Calculated properties

compound	space group	method	net magnetization [μ_B/atom]
Ba2TaO3N	I4mm	r²SCAN+rVV10	0.0
potassium silicide	P-43n, #218	DFT-r2SCAN	0.0